First-principles data

| crystal | symmetry | method | result |
|---|---|---|---|
| K4TiSe4 | P-421c | PBE | calculated density 2.76 g/cm³; cohesion energy 3.37 eV per atom |
| KPb$_{3}$ | Pm$\bar{3}$m | r2SCAN | calculated density 8.61 g/cm³; decomposition energy ΔE$_{d}$ (compound minus competing phases) 103 meV per atom; cohesion energy 2.45 eV per atom; density of states at the Fermi level 0.75 per eV per atom |
| SnTaS$_{3}$ | Pma2 | r2SCAN | calculated density 5.70 g/cm³; decomposition energy ΔE$_{d}$ (compound minus competing phases) 56 meV per atom; cohesion energy 4.88 eV per atom; density of states at the Fermi level 0.40 per eV per atom |
| LiMn$_{2}$Se$_{2}$S | Cc | r2SCAN | calculated density 3.67 g/cm³; cohesion energy 3.64 eV per atom; density of states at the Fermi level 0.374 per eV per atom |
| Na$_{2}$CaO$_{2}$ | P$\bar{3}$m1 | r2SCAN | calculated density 2.89 g/cm³; decomposition energy ΔE$_{d}$ (compound minus competing phases) 61 meV per atom; cohesion energy 4.02 eV per atom |
| HfCsO2F | Pmma | r²SCAN+rVV10 | calculated density 7.77 g/cm³; decomposition energy ΔE$_{d}$ (compound minus competing phases) 134 meV per atom; cohesion energy 6.16 eV per atom |
| NaMn2AlO6 | C2/m | r²SCAN+rVV10 | calculated density 4.12 g/cm³; decomposition energy ΔE$_{d}$ (compound minus competing phases) 64 meV per atom; cohesion energy 5.24 eV per atom |
| AgSnF$_{8}$ | P2/c | r2SCAN | calculated density 4.51 g/cm³; cohesion energy 3.04 eV per atom |